We ran r²SCAN on W substituting for Nb in NbAl5 (C2/c) (1 in 6) and found that its lattice parameter a is 8.627 Å, its unit cell dimension b is 4.985 Å, its c-axis lattice parameter is 9.291 Å, its doped-site bond distance d$_{avg}$, averaged over the 12 nearest neighbours is 2.795 Å and its relative change in mean atomic volume is -1.019 %.
When the zirconium titanium platinum silicide Zr$_2$TiPt$_4$Si$_4$ (Immm) is calculated with LAK, the electronic DOS in a window of about ±0.4 eV centered on the Fermi energy is 0.317 states/eV per atom.